Simulation summary

formula; case; theory; effective CN of Y; average first-shell bond length of Y [Å]; effective CN of Hf; average first-shell bond length of Hf [Å]; effective CN of W; average first-shell bond length of W [Å]
polar o-HfO₂ co-doped on the cation sublattice with Y (12.5%) and W (6.25%); zero stress, one Hf₂₆Y₄W₂O₆₄ special quasirandom structure (SQS); r2SCAN+rVV10; 6.7; 2.261; 6.6; 2.129; 5.6; 1.935